{"formula": "4H-SiC", "case": "B–F defect pair (B_Si–F_i), 4H, quasi-cubic Si site, q = -1, S = 1/2, approx. C1 symmetry", "xc": "r2SCAN on HSE06 geometries", "remark": "this charge is never the stable one", "total spin population on the B atoms [electrons]": 0.01, "total spin population on the C atoms [electrons]": 0.76, "total spin population on the F atoms [electrons]": 0.08, "total spin population on the Si atoms [electrons]": 0.15}
{"formula": "alpha-quartz SiO2", "sg": "P3221", "case": "B on Si's site next to interstitial K, charge +1, spin 1/2, about C1 symmetry", "xc": "HSE06", "total spin population on the B atoms [electrons]": 0.00, "total spin population on the K atoms [electrons]": 0.00, "total spin population on the O atoms [electrons]": 1.01, "total spin population on the Si atoms [electrons]": -0.01}